[binary-encounter-Bethe (BEB) theory on Hartree-Fock orbitals with an ωB97M-V threshold] gaseous SiH2(NMe3), name: dihydrido(trimethylamine)silicon (remark: not checked against measurements): 50 eV total electron ionisation (EI) cross-section = 14.6 Å², 70 eV total electron ionisation (EI) cross-section = 15.0 Å², 100 eV total electron ionisation (EI) cross-section = 14.3 Å², 200 eV total electron ionisation (EI) cross-section = 11.0 Å², 500 eV total electron ionisation (EI) cross-section = 6.32 Å², 1000 eV total electron ionisation (EI) cross-section = 3.80 Å²
[binary-encounter-Bethe (BEB) theory on Hartree-Fock orbitals with an ωB97M-V threshold] gaseous Co(CO)(NO)(CNMe), name: carbonyl(methyl isocyanide)(nitrosyl)cobalt (remark: not checked against measurements; its ionization threshold is unsure; Hartree-Fock's electronic state may differ from DFT's; spin-contaminated): 50 eV total electron ionisation (EI) cross-section = 11.6 Å², 70 eV total electron ionisation (EI) cross-section = 13.0 Å², 100 eV total electron ionisation (EI) cross-section = 13.5 Å², 200 eV total electron ionisation (EI) cross-section = 11.8 Å², 500 eV total electron ionisation (EI) cross-section = 7.56 Å², 1000 eV total electron ionisation (EI) cross-section = 4.77 Å²
[binary-encounter-Bethe (BEB) theory on Hartree-Fock orbitals with an ωB97M-V threshold] gaseous GaH(AsH3), name: (arsine)hydridogallium (remark: not checked against measurements): 50 eV total electron ionisation (EI) cross-section = 9.46 Å², 70 eV total electron ionisation (EI) cross-section = 9.38 Å², 100 eV total electron ionisation (EI) cross-section = 8.67 Å², 200 eV total electron ionisation (EI) cross-section = 6.51 Å², 500 eV total electron ionisation (EI) cross-section = 3.80 Å², 1000 eV total electron ionisation (EI) cross-section = 2.34 Å²
[binary-encounter-Bethe (BEB) theory on Hartree-Fock orbitals with an ωB97M-V threshold] gaseous α-terpinene, name: 1-isopropyl-4-methyl-1,3-cyclohexadiene (remark: not checked against measurements): 50 eV total electron ionisation (EI) cross-section = 22.7 Å², 70 eV total electron ionisation (EI) cross-section = 24.1 Å², 100 eV total electron ionisation (EI) cross-section = 23.5 Å², 200 eV total electron ionisation (EI) cross-section = 18.6 Å², 500 eV total electron ionisation (EI) cross-section = 10.8 Å², 1000 eV total electron ionisation (EI) cross-section = 6.56 Å²
[binary-encounter-Bethe (BEB) theory on Hartree-Fock orbitals with an ωB97M-V threshold] gaseous AlMe(NHtBu), name: (tert-butylamido)(methyl)aluminium (remark: not checked against measurements): 50 eV total electron ionisation (EI) cross-section = 18.3 Å², 70 eV total electron ionisation (EI) cross-section = 19.1 Å², 100 eV total electron ionisation (EI) cross-section = 18.4 Å², 200 eV total electron ionisation (EI) cross-section = 14.4 Å², 500 eV total electron ionisation (EI) cross-section = 8.31 Å², 1000 eV total electron ionisation (EI) cross-section = 5.01 Å²
[binary-encounter-Bethe (BEB) theory on Hartree-Fock orbitals with an ωB97M-V threshold] gaseous AlMe(NMe2)2, name: bis(dimethylamido)(methyl)aluminium (remark: not checked against measurements): 50 eV total electron ionisation (EI) cross-section = 20.2 Å², 70 eV total electron ionisation (EI) cross-section = 21.4 Å², 100 eV total electron ionisation (EI) cross-section = 20.8 Å², 200 eV total electron ionisation (EI) cross-section = 16.4 Å², 500 eV total electron ionisation (EI) cross-section = 9.56 Å², 1000 eV total electron ionisation (EI) cross-section = 5.78 Å²
[binary-encounter-Bethe (BEB) theory on Hartree-Fock orbitals with an ωB97M-V threshold] gaseous Al(NEtMe)3, name: tris(ethylmethylamido)aluminium (remark: not checked against measurements): 50 eV total electron ionisation (EI) cross-section = 32.0 Å², 70 eV total electron ionisation (EI) cross-section = 34.0 Å², 100 eV total electron ionisation (EI) cross-section = 33.2 Å², 200 eV total electron ionisation (EI) cross-section = 26.3 Å², 500 eV total electron ionisation (EI) cross-section = 15.4 Å², 1000 eV total electron ionisation (EI) cross-section = 9.30 Å²
[binary-encounter-Bethe (BEB) theory on Hartree-Fock orbitals with an ωB97M-V threshold] gaseous Ta(NtBu)F, name: (tert-butylimido)fluorotantalum (remark: not checked against measurements; Hartree-Fock's electronic state may differ from DFT's; spin-contaminated): 50 eV total electron ionisation (EI) cross-section = 17.3 Å², 70 eV total electron ionisation (EI) cross-section = 18.3 Å², 100 eV total electron ionisation (EI) cross-section = 17.9 Å², 200 eV total electron ionisation (EI) cross-section = 14.3 Å², 500 eV total electron ionisation (EI) cross-section = 8.51 Å², 1000 eV total electron ionisation (EI) cross-section = 5.19 Å²
[binary-encounter-Bethe (BEB) theory on Hartree-Fock orbitals with an ωB97M-V threshold] gaseous AlMe(hfac), name: (hexafluoroacetylacetonato)(methyl)aluminium (remark: not checked against measurements): 50 eV total electron ionisation (EI) cross-section = 16.4 Å², 70 eV total electron ionisation (EI) cross-section = 19.1 Å², 100 eV total electron ionisation (EI) cross-section = 20.0 Å², 200 eV total electron ionisation (EI) cross-section = 17.8 Å², 500 eV total electron ionisation (EI) cross-section = 11.4 Å², 1000 eV total electron ionisation (EI) cross-section = 7.19 Å²
[binary-encounter-Bethe (BEB) theory on Hartree-Fock orbitals with an ωB97M-V threshold] gaseous RuCpEt, name: (cyclopentadienyl)(ethyl)ruthenium (remark: not checked against measurements; Hartree-Fock's electronic state may differ from DFT's): 50 eV total electron ionisation (EI) cross-section = 21.6 Å², 70 eV total electron ionisation (EI) cross-section = 22.7 Å², 100 eV total electron ionisation (EI) cross-section = 22.1 Å², 200 eV total electron ionisation (EI) cross-section = 17.6 Å², 500 eV total electron ionisation (EI) cross-section = 10.3 Å², 1000 eV total electron ionisation (EI) cross-section = 6.28 Å²
[binary-encounter-Bethe (BEB) theory on Hartree-Fock orbitals with an ωB97M-V threshold] gaseous Al(OMe)2, name: dimethoxoaluminium (remark: not checked against measurements): 50 eV total electron ionisation (EI) cross-section = 10.5 Å², 70 eV total electron ionisation (EI) cross-section = 11.3 Å², 100 eV total electron ionisation (EI) cross-section = 11.1 Å², 200 eV total electron ionisation (EI) cross-section = 9.01 Å², 500 eV total electron ionisation (EI) cross-section = 5.38 Å², 1000 eV total electron ionisation (EI) cross-section = 3.29 Å²
[binary-encounter-Bethe (BEB) theory on Hartree-Fock orbitals with an ωB97M-V threshold] gaseous Mo(C6H6), name: (benzene)molybdenum (remark: not checked against measurements; Hartree-Fock's electronic state may differ from DFT's): 50 eV total electron ionisation (EI) cross-section = 22.1 Å², 70 eV total electron ionisation (EI) cross-section = 22.5 Å², 100 eV total electron ionisation (EI) cross-section = 21.3 Å², 200 eV total electron ionisation (EI) cross-section = 16.5 Å², 500 eV total electron ionisation (EI) cross-section = 9.50 Å², 1000 eV total electron ionisation (EI) cross-section = 5.72 Å²
[binary-encounter-Bethe (BEB) theory on Hartree-Fock orbitals with an ωB97M-V threshold] gaseous GeEt, name: ethylgermanium (remark: not checked against measurements): 50 eV total electron ionisation (EI) cross-section = 9.88 Å², 70 eV total electron ionisation (EI) cross-section = 9.93 Å², 100 eV total electron ionisation (EI) cross-section = 9.26 Å², 200 eV total electron ionisation (EI) cross-section = 6.93 Å², 500 eV total electron ionisation (EI) cross-section = 3.89 Å², 1000 eV total electron ionisation (EI) cross-section = 2.32 Å²
[binary-encounter-Bethe (BEB) theory on Hartree-Fock orbitals with an ωB97M-V threshold] gaseous Ni(CO)2(py), name: dicarbonyl(pyridine)nickel (remark: not checked against measurements; its ionization threshold is unsure; Hartree-Fock's electronic state may differ from DFT's): 50 eV total electron ionisation (EI) cross-section = 16.9 Å², 70 eV total electron ionisation (EI) cross-section = 18.9 Å², 100 eV total electron ionisation (EI) cross-section = 19.4 Å², 200 eV total electron ionisation (EI) cross-section = 16.9 Å², 500 eV total electron ionisation (EI) cross-section = 10.8 Å², 1000 eV total electron ionisation (EI) cross-section = 6.83 Å²
[binary-encounter-Bethe (BEB) theory on Hartree-Fock orbitals with an ωB97M-V threshold] gaseous AlH(SH), name: hydrido(sulfanyl)aluminium (remark: not checked against measurements): 50 eV total electron ionisation (EI) cross-section = 8.12 Å², 70 eV total electron ionisation (EI) cross-section = 7.95 Å², 100 eV total electron ionisation (EI) cross-section = 7.24 Å², 200 eV total electron ionisation (EI) cross-section = 5.22 Å², 500 eV total electron ionisation (EI) cross-section = 2.85 Å², 1000 eV total electron ionisation (EI) cross-section = 1.67 Å²
[binary-encounter-Bethe (BEB) theory on Hartree-Fock orbitals with an ωB97M-V threshold] gaseous MoEt, name: ethylmolybdenum (remark: not checked against measurements; Hartree-Fock's electronic state may differ from DFT's): 50 eV total electron ionisation (EI) cross-section = 11.8 Å², 70 eV total electron ionisation (EI) cross-section = 12.1 Å², 100 eV total electron ionisation (EI) cross-section = 11.5 Å², 200 eV total electron ionisation (EI) cross-section = 8.95 Å², 500 eV total electron ionisation (EI) cross-section = 5.19 Å², 1000 eV total electron ionisation (EI) cross-section = 3.13 Å²
[binary-encounter-Bethe (BEB) theory on Hartree-Fock orbitals with an ωB97M-V threshold] gaseous GaMe2(NH3), name: amminedimethylgallium (remark: not checked against measurements): 50 eV total electron ionisation (EI) cross-section = 12.5 Å², 70 eV total electron ionisation (EI) cross-section = 13.0 Å², 100 eV total electron ionisation (EI) cross-section = 12.5 Å², 200 eV total electron ionisation (EI) cross-section = 9.90 Å², 500 eV total electron ionisation (EI) cross-section = 5.93 Å², 1000 eV total electron ionisation (EI) cross-section = 3.67 Å²
[binary-encounter-Bethe (BEB) theory on Hartree-Fock orbitals with an ωB97M-V threshold] gaseous In(OiPr)2, name: diisopropoxoindium (remark: not checked against measurements): 50 eV total electron ionisation (EI) cross-section = 20.4 Å², 70 eV total electron ionisation (EI) cross-section = 22.2 Å², 100 eV total electron ionisation (EI) cross-section = 22.1 Å², 200 eV total electron ionisation (EI) cross-section = 18.1 Å², 500 eV total electron ionisation (EI) cross-section = 11.0 Å², 1000 eV total electron ionisation (EI) cross-section = 6.76 Å²
[binary-encounter-Bethe (BEB) theory on Hartree-Fock orbitals with an ωB97M-V threshold] gaseous RuMe4, name: tetramethylruthenium (remark: not checked against measurements; Hartree-Fock's electronic state may differ from DFT's; may be too high, from the shift of the highest orbital): 50 eV total electron ionisation (EI) cross-section = 19.4 Å², 70 eV total electron ionisation (EI) cross-section = 20.1 Å², 100 eV total electron ionisation (EI) cross-section = 19.3 Å², 200 eV total electron ionisation (EI) cross-section = 15.2 Å², 500 eV total electron ionisation (EI) cross-section = 8.87 Å², 1000 eV total electron ionisation (EI) cross-section = 5.36 Å²
[binary-encounter-Bethe (BEB) theory on Hartree-Fock orbitals with an ωB97M-V threshold] gaseous OsMe3, name: trimethylosmium (remark: not checked against measurements; Hartree-Fock's electronic state may differ from DFT's): 50 eV total electron ionisation (EI) cross-section = 15.4 Å², 70 eV total electron ionisation (EI) cross-section = 16.1 Å², 100 eV total electron ionisation (EI) cross-section = 15.5 Å², 200 eV total electron ionisation (EI) cross-section = 12.2 Å², 500 eV total electron ionisation (EI) cross-section = 7.09 Å², 1000 eV total electron ionisation (EI) cross-section = 4.28 Å²
[binary-encounter-Bethe (BEB) theory on Hartree-Fock orbitals with an ωB97M-V threshold] gaseous Li(dmae), name: (2-dimethylaminoethoxo)lithium (remark: not checked against measurements): 50 eV total electron ionisation (EI) cross-section = 15.0 Å², 70 eV total electron ionisation (EI) cross-section = 16.1 Å², 100 eV total electron ionisation (EI) cross-section = 15.8 Å², 200 eV total electron ionisation (EI) cross-section = 12.8 Å², 500 eV total electron ionisation (EI) cross-section = 7.57 Å², 1000 eV total electron ionisation (EI) cross-section = 4.61 Å²
[binary-encounter-Bethe (BEB) theory on Hartree-Fock orbitals with an ωB97M-V threshold] gaseous Sn(iPr)(NMe2), name: (dimethylamido)(isopropyl)tin (remark: not checked against measurements): 50 eV total electron ionisation (EI) cross-section = 19.6 Å², 70 eV total electron ionisation (EI) cross-section = 20.4 Å², 100 eV total electron ionisation (EI) cross-section = 19.5 Å², 200 eV total electron ionisation (EI) cross-section = 15.1 Å², 500 eV total electron ionisation (EI) cross-section = 8.72 Å², 1000 eV total electron ionisation (EI) cross-section = 5.24 Å²
[binary-encounter-Bethe (BEB) theory on Hartree-Fock orbitals with an ωB97M-V threshold] gaseous MoCp2Me2, name: bis(cyclopentadienyl)dimethylmolybdenum (remark: not checked against measurements; Hartree-Fock's electronic state may differ from DFT's): 50 eV total electron ionisation (EI) cross-section = 32.5 Å², 70 eV total electron ionisation (EI) cross-section = 34.1 Å², 100 eV total electron ionisation (EI) cross-section = 33.0 Å², 200 eV total electron ionisation (EI) cross-section = 25.9 Å², 500 eV total electron ionisation (EI) cross-section = 15.1 Å², 1000 eV total electron ionisation (EI) cross-section = 9.15 Å²
[binary-encounter-Bethe (BEB) theory on Hartree-Fock orbitals with an ωB97M-V threshold] gaseous HfCl3(NH3), name: amminetrichlorohafnium (remark: not checked against measurements; Hartree-Fock's electronic state may differ from DFT's): 50 eV total electron ionisation (EI) cross-section = 15.8 Å², 70 eV total electron ionisation (EI) cross-section = 16.5 Å², 100 eV total electron ionisation (EI) cross-section = 15.9 Å², 200 eV total electron ionisation (EI) cross-section = 12.4 Å², 500 eV total electron ionisation (EI) cross-section = 7.15 Å², 1000 eV total electron ionisation (EI) cross-section = 4.31 Å²
[binary-encounter-Bethe (BEB) theory on Hartree-Fock orbitals with an ωB97M-V threshold] gaseous Ge(OEt), name: ethoxogermanium (remark: not checked against measurements): 50 eV total electron ionisation (EI) cross-section = 10.1 Å², 70 eV total electron ionisation (EI) cross-section = 10.5 Å², 100 eV total electron ionisation (EI) cross-section = 10.1 Å², 200 eV total electron ionisation (EI) cross-section = 7.94 Å², 500 eV total electron ionisation (EI) cross-section = 4.62 Å², 1000 eV total electron ionisation (EI) cross-section = 2.79 Å²
[binary-encounter-Bethe (BEB) theory on Hartree-Fock orbitals with an ωB97M-V threshold] gaseous Rh(Me-amd), name: (N,N'-dimethylacetamidinato)rhodium (remark: not checked against measurements; Hartree-Fock's electronic state may differ from DFT's; a ground state's spin is unsure): 50 eV total electron ionisation (EI) cross-section = 19.9 Å², 70 eV total electron ionisation (EI) cross-section = 21.1 Å², 100 eV total electron ionisation (EI) cross-section = 20.7 Å², 200 eV total electron ionisation (EI) cross-section = 16.7 Å², 500 eV total electron ionisation (EI) cross-section = 9.98 Å², 1000 eV total electron ionisation (EI) cross-section = 6.09 Å²
[binary-encounter-Bethe (BEB) theory on Hartree-Fock orbitals with an ωB97M-V threshold] gaseous AlPhCl, name: chloro(phenyl)aluminium (remark: not checked against measurements): 50 eV total electron ionisation (EI) cross-section = 17.8 Å², 70 eV total electron ionisation (EI) cross-section = 18.5 Å², 100 eV total electron ionisation (EI) cross-section = 17.8 Å², 200 eV total electron ionisation (EI) cross-section = 13.8 Å², 500 eV total electron ionisation (EI) cross-section = 7.93 Å², 1000 eV total electron ionisation (EI) cross-section = 4.78 Å²
[binary-encounter-Bethe (BEB) theory on Hartree-Fock orbitals with an ωB97M-V threshold] gaseous Mo(Me-amd)2, name: bis(N,N'-dimethylacetamidinato)molybdenum (remark: not checked against measurements; Hartree-Fock's electronic state may differ from DFT's): 50 eV total electron ionisation (EI) cross-section = 32.2 Å², 70 eV total electron ionisation (EI) cross-section = 34.2 Å², 100 eV total electron ionisation (EI) cross-section = 33.5 Å², 200 eV total electron ionisation (EI) cross-section = 26.8 Å², 500 eV total electron ionisation (EI) cross-section = 15.8 Å², 1000 eV total electron ionisation (EI) cross-section = 9.62 Å²
[binary-encounter-Bethe (BEB) theory on Hartree-Fock orbitals with an ωB97M-V threshold] gaseous AlH(NH2), name: amidohydridoaluminium (remark: not checked against measurements): 50 eV total electron ionisation (EI) cross-section = 6.43 Å², 70 eV total electron ionisation (EI) cross-section = 6.45 Å², 100 eV total electron ionisation (EI) cross-section = 6.01 Å², 200 eV total electron ionisation (EI) cross-section = 4.51 Å², 500 eV total electron ionisation (EI) cross-section = 2.55 Å², 1000 eV total electron ionisation (EI) cross-section = 1.52 Å²
[binary-encounter-Bethe (BEB) theory on Hartree-Fock orbitals with an ωB97M-V threshold] gaseous Rh(OMe), name: methoxorhodium (remark: not checked against measurements; Hartree-Fock's electronic state may differ from DFT's): 50 eV total electron ionisation (EI) cross-section = 9.99 Å², 70 eV total electron ionisation (EI) cross-section = 10.7 Å², 100 eV total electron ionisation (EI) cross-section = 10.6 Å², 200 eV total electron ionisation (EI) cross-section = 8.76 Å², 500 eV total electron ionisation (EI) cross-section = 5.35 Å², 1000 eV total electron ionisation (EI) cross-section = 3.29 Å²
[binary-encounter-Bethe (BEB) theory on Hartree-Fock orbitals with an ωB97M-V threshold] gaseous SiMe2(NC4H8), name: dimethyl(pyrrolidino)silicon (remark: not checked against measurements): 50 eV total electron ionisation (EI) cross-section = 20.2 Å², 70 eV total electron ionisation (EI) cross-section = 21.2 Å², 100 eV total electron ionisation (EI) cross-section = 20.6 Å², 200 eV total electron ionisation (EI) cross-section = 16.1 Å², 500 eV total electron ionisation (EI) cross-section = 9.37 Å², 1000 eV total electron ionisation (EI) cross-section = 5.65 Å²
[binary-encounter-Bethe (BEB) theory on Hartree-Fock orbitals with an ωB97M-V threshold] gaseous MoMe(CO)3, name: tricarbonyl(methyl)molybdenum (remark: not checked against measurements; Hartree-Fock's electronic state may differ from DFT's): 50 eV total electron ionisation (EI) cross-section = 14.1 Å², 70 eV total electron ionisation (EI) cross-section = 15.4 Å², 100 eV total electron ionisation (EI) cross-section = 15.5 Å², 200 eV total electron ionisation (EI) cross-section = 12.9 Å², 500 eV total electron ionisation (EI) cross-section = 7.86 Å², 1000 eV total electron ionisation (EI) cross-section = 4.85 Å²